Calculated properties

formula	symmetry	functional	n at 589 nm along the indicatrix axis 22° from the crystallographic c axis	RI at 589 nm (along b)	RI at 589 nm (vibration direction 26° from a)
CaB2N2H10	C2	r²SCAN+rVV10 shifted to the HSE06 gap	1.67	1.69	1.69